Computed values

With DFT (r2SCAN), we obtain for La2PdPt2 in Immm a D(E_F) with spin-orbit interaction of 0.56 per eV per atom.

Calculations on CoO4P in I-4 with r²SCAN+U yield a conduction-band effective mass parallel to the ab plane of 6.4 m0.